Calculated properties

r2SCAN+rVV10 run on Hf0.5Zr0.5O2 in the antipolar Pbca structure with a cation-site C doping level of 3.12%, stress-free, one quasi-random Zr16Hf15CO64 cell (remark: not checked against measurements) finished: energy relative to the polar Pca21 phase = -12.8 meV per formula unit